## YRu2Zn20(100) surface (#227), terminated by YZn4 over 2 Zn
r²SCAN results
workfunction: 3.53 eV